Calculated properties

rev-vdW-DF2 gives an ordered monolayer of the carboxylic acid C5H10O2 (R-COOH → RCOO* + H*, R = butyl, H* on a surface anion) on wurtzite ZnO, clean (10-10) surface (molecules packed at 4.47 per nm², 3 to a cell) (remark: this kind of calculation missed its lab check; such changes were mostly too negative) a change in work function after coating, taken as the vacuum-level step with band bending neglected of -0.62 eV.
optB88-vdW on rev-vdW-DF2 geometries gives an ordered monolayer of the phosphonic acid C6H2F5O3P (R-PO(OH)2 → RPO3H* + ½ H2, R = pentafluorophenyl) on bare Pt(111) (4.28 molecules per nm², 2 per cell) (remark: not checked against measurements) a SAM formation energy per molecule vs the unfunctionalized surface and gas-phase precursor (negative if exothermic) of -1.43 eV.
rev-vdW-DF2 predicts that an ordered monolayer of the phosphonic acid C6H6F9O3P (R-PO(OH)2 → RPO3H* + ½ H2, R = 1H,1H,2H,2H-perfluorohexyl) on bare Ta(110) (3.26 molecules per nm², 1 per cell) has a number of gauche defects in the chains of 0 per cell, a ⟨N<sub>bonds</sub>⟩ (molecule–surface) of 4 per molecule and an average length of the bonds between the molecule's oxygen and surface tantalum of 2.32 Å.
RPBE gives the Al-for-Si substitution at the NiSi<sub>2</sub>(111)/3C-SiC(111) coincidence-lattice interface with Si/Si terminations (1.13 nm² of interface per solute atom, surface cell ratio 9:13, relative rotation 13.9°, residual SiC strain 2.9% / 2.9%) (remark: not checked against measurements; an idealized interface, with no sites tried inside the SiC) an energy of the solute at its most stable segregation site minus that on a substitutional site in bulk NiSi<sub>2</sub> of 0.08 eV.
ωB97X-D3(BJ) gives the gas-phase abstraction WH2Cp2 + CF3 → WHCp2 + CHF3 a Hirshfeld partial charge on the W atom of the first product of 0.20 e, a r(C–H) for the bond formed in the second product of 1.10 Å, a C–H Mayer bond order in the second product (new bond) of 0.99 and a Hirshfeld charge on C in the second product of 0.21 e.
HSE06 on r2SCAN geometries gives an In atom (bonded to 6 O at 2.08 to 2.51 Å) in amorphous In-Zn mixed oxide with a molar In-to-Zn ratio of 2:1 (quenched structure 6, no defects) (remark: such values missed their lab check, which had only other elements; a learned potential made the glass) a nuclear quadrupole interaction constant C_Q(¹¹⁵In) of -326 MHz.
PBEsol (partly with r2SCAN force constants) + T-matrix and Boltzmann transport gives Hf on Al's site in alpha-Al2O3 (space group R-3c) (charge -1, no free-carrier scattering, 1e20 defects/cm³, averaged over directions) (remark: the same calculation in r2SCAN missed its lab check on dopants that give free carriers; the defect's scattering is probably a little low; may not be converged in the phonon mesh) a κ<sub>L</sub> (300 K, boundary MFP 20 nm) of 9.54 W m-1 K-1, a κ<sub>L</sub> (300 K, boundary MFP 100 nm) of 13.6 W m-1 K-1 and a κ<sub>L</sub> (300 K, boundary MFP 1000 nm) of 18.2 W m-1 K-1.
ωB97M-V/SMD//B3LYP-D4 predicts that the cleavage of the Si-N bond in Si(NH<sub>2</sub>)<sub>2</sub>(OH)-NHSiH<sub>3</sub> (Si3N4 cluster model) by aqueous HF in the presence of acetic acid (3 extra explicit H2O, [preassociated etchant] = 1 M, associative mechanism) (remark: this method missed its lab check; probably overstates the barrier, as another protonated group would leave first; ωB97M-V's Si-N barriers are far below those from measured etch rates) has a ΔG‡ at 25 °C (maximum rise in G from the reactants or any prior minimum) of 25.8 kJ mol⁻¹ and a log₁₀(k<sub>TST</sub>/s⁻¹) per bond (25 °C, [preassociated etchant] = 1 M) of 8.3.
PBEsol on r2SCAN geometries gives the recoil ejection of F from the surface of monoclinic ZrO<sub>2</sub>(-111) after fluorination to a coverage of 18.0 F/nm² (fluorine at a depth of 0.86 Å from the slab's highest atom, attached through 2 F–Zr bonds, recoiling perpendicularly outward, 0 K, 1.33 nm² cell) (remark: not checked against measurements) a single-point removal energy of neutral F with no geometry optimization of 7.14 eV.
r2SCAN with HSE06 band edges gives silver at an interstitial site in B<sub>4</sub>C (space group #8) (remark: a lower state may be missing) a no-phonon line energy for hole trapping by the defect in charge state -1 of 2.26 eV, a relaxation energy E<sub>rel</sub> (hole capture, initial charge -1) of 0.60 eV and an emission linewidth at 300 K for hole capture by the -1 charge state of 0.50 eV.
HSE06 predicts that lanthanum incorporated on the hafnium sublattice neighboring hydrogen at an interstitial site in ordered Hf<sub>0.5</sub>Zr<sub>0.5</sub>O<sub>2</sub> (space group #7) (polar orthorhombic phase, Hf and Zr in alternate (001) planes, charge -1, spin 1/2, about C1 symmetry, nucleus: O with 2 Zr at 2.11 to 2.30 Å and 2 Hf at 2.13 to 2.20 Å, 2.3 Å from the atom with the most spin) (remark: this charge is never the stable one) has an integrated p spin density inside the atomic PAW sphere of 0.009 electrons.
r2SCAN gives an In atom (bonded to 4 O; to 5 O without the defect; 2.31 Å from the defect) at an O vacancy with one H 2.6 Å away (charge -1; as H on metal; the missing O was bonded to 4 In; the metals nearest to the vacant site are In at 1.8 Å, In at 2.1 Å, In at 2.3 Å, In at 3.0 Å and In at 3.9 Å) in In<sub>2</sub>O<sub>3</sub> (amorphous) (remark: such values missed their lab check, which had only other elements; a learned potential made the glass; it may ionize in a larger cell; metals trap two of the electrons, and in HSE06 such forms are almost never as stable as charge +1) a nuclear quadrupole interaction constant C_Q(¹¹⁵In) of -149 MHz and a quadrupolar asymmetry parameter η<sub>Q</sub> of 0.43.
HSE06 predicts that an In atom (bonded to 1 O at 2.16 Å and 2 P at 2.60 to 2.68 Å; 0.0 Å from the defect's centre; 0.4 Å into the InP from the interface) at an In dangling bond (backed by two P and one O) (charge 0; spin moment 1 μB; 0.4 Å into the InP from the interface) in a stack of Al2O3 on In-terminated InP(001) (remark: one small model of the interface) has a ground-state intrinsic atomic orbital charge q<sub>IAO</sub> of In of 0.51 e.
optB88-vdW//rev-vdW-DF2 predicts that the decomposition of adsorbed SiF<sub>4</sub> to adsorbed SiF<sub>3</sub> and adsorbed F on silicon-terminated tetragonal WSi<sub>2</sub>(112) with 9.6 preadsorbed fluorine atoms per square nanometer (slab area 1.24 × 10⁻¹⁴ cm² per cell) (remark: the same calculation in rev-vdW-DF2 missed its lab check on clean surfaces' barriers; the surface itself rearranges; the layer rearranges into a higher form than its reference, and a lower one may exist; an adsorbed state may be short-lived; may include a further rebuilding of the surface) has a reverse reaction barrier with respect to separately adsorbed products of 1.40 eV.
harmonic transition-state theory on RPBE//rev-vdW-DF2 gives SiBr<sub>4</sub>* → SiBr<sub>3</sub>* + Br* on the Si-terminated Mo<sub>5</sub>Si<sub>3</sub>(110) surface a log10 k<sub>b</sub> (s⁻¹ per site, unit coverages) at 300 °C of 1.9 and a log₁₀ of the surface reaction probability per collision from the gas phase at 300 °C of -10.7.
optB88-vdW//rev-vdW-DF2 gives the dissociation of adsorbed Rh(C<sub>2</sub>H<sub>4</sub>)<sub>2</sub> into adsorbed Rh(C<sub>2</sub>H<sub>4</sub>) and C<sub>2</sub>H<sub>4</sub> on mixed Al/Rh-terminated RhAl(110) precovered with 11.9 aluminum atoms per nm² (slab area 1.01 × 10⁻¹⁴ cm² per cell) (remark: the same calculation in rev-vdW-DF2 missed its lab check on clean surfaces' barriers; it binds differently on the clean surface) a ΔE<sub>TS</sub> relative to the clean surface (gas-phase reference for both) of -1.52 eV.
RPBE on r2SCAN geometries predicts that vacancy-mediated migration of tungsten in NbAl<sub>3</sub> (space group #139) (starting from an W_Al–V_Al pair, whose minimum-energy arrangement puts W on the Nb sublattice) (remark: not checked against measurements; an upper bound; activation energies built on it missed their lab check) has a migration energy in the (001) plane of 1.22 eV, an upper bound on the migration barrier for three-dimensional diffusion of 1.72 eV and a highest saddle-point energy for solute jumps, relative to the most stable solute–vacancy pair of 1.17 eV.
rev-vdW-DF2 predicts that SiH<sub>3</sub> on Ru(0001) with 3.1 Me-amd nm⁻² preadsorbed (1.59 nm² cell, Me-amd: N,N'-dimethylacetamidinate) has a shortest Si–Ru bond length between adsorbate and surface of 2.30 Å, a shortest H–Ru bond length between adsorbate and surface of 1.70 Å and a largest Si-H bond length inside the adsorbate of 1.81 Å.
TASK on r2SCAN+rVV10 geometries predicts that a shorted capacitor of polar (Pca21) ZrO2 (111) between Ru(0001) electrodes (6 cation planes thick, hcp Ru strained to fit the film, abrupt single-domain model, polarization counted from cubic fluorite, with 1/2 F added for each outermost cation at its top interface, at the top electrode) (remark: the same calculation in r2SCAN+rVV10 missed its lab check; rough, as the potential in the film isn't linear; includes any change in the interface's bonding) has a Φ<sub>n</sub>(P away from electrode) − Φ<sub>n</sub>(P toward electrode) of -0.36 eV.
r2SCAN predicts that an O atom (bonded to 2 In and 2 Zn; to 2 In and 1 Zn without the defect; 2.44 Å from the defect) at an O vacancy holding one H (charge +1; as H on metal; the missing O was bonded to 2 In and 2 Zn; nearest metals Zn at 1.5 Å, In at 2.2 Å, In at 2.3 Å, Zn at 2.3 Å and Zn at 3.4 Å) in amorphous 3:1:1 indium-gallium-zinc oxide (remark: not checked against measurements; a learned potential made the glass; without the cell's charged background, about 0.2 eV higher per unit of positive charge; with the core hole its sign may differ) has an O 1s binding energy shift without final-state effects, relative to the O average in the defect-free film of -0.14 eV and a ΔE<sub>B</sub>(O 1s, initial state) with respect to the same site in the defect-free cell of 0.05 eV.
ωB97X-D3(BJ) gives the post-reaction complex for the gas-phase ligand metathesis SnCl<sub>2</sub> + AlI<sub>3</sub> → SnClI + AlClI<sub>2</sub> (calculated as a singlet) an Al-Cl bond distance (bond that forms during the reaction) of 2.09 Å and a Mayer bond order (MBO) of the Al–Cl bond created during the reaction of 1.22.
r2SCAN gives Si on As's site at the As core of the 90° Shockley partial in AlAs (space group F-43m) (Burgers vector 1/6⟨112⟩, line along ⟨110⟩, glide plane (111), core structure: glide set, with the double-period reconstruction, one defect per 16.1 Å of line) (remark: this method missed its lab check in Si; includes the potential of a charged line, which depends on the cell) a defect–dislocation binding energy for q = -1, positive for attraction of 1.27 eV.
r2SCAN on r2SCAN+rVV10 geometries predicts that an O atom (bonded to H and C; donating an H bond to O) of intact adsorbed acetic acid on beta-Ga<sub>2</sub>O<sub>3</sub> (010) (clean surface) (at a coverage of 0.73/nm²) (remark: the surface is metastable, as it has a lower form; at best metastable, as a reacted form is lower; a bond of the surface opens) has a Q<sub>Bader</sub> of O (ground state) of -1.27 e, a q<sub>Bader</sub>(O) with the core hole (hole charge included) of -0.73 e and an extra electrons in the adsorbate's Bader volumes with the core hole relative to the ground state (overestimate of charge transfer) of 0.30.
PBEsol on r2SCAN+rVV10 geometries gives a shorted capacitor of wurtzite Al0.67Sc0.33N (0001) between Ru(0001) electrodes (8 cation planes thick, ordered alloy with zigzag chains of the rarer cation, hcp Ru strained to fit the film, abrupt single-domain model, with 1/3 N removed for each outermost cation at its top interface, polarized toward the top interface) (remark: not checked against measurements) a Φ<sub>n</sub>(top interface) − Φ<sub>n</sub>(stoichiometric top interface) of -0.85 eV.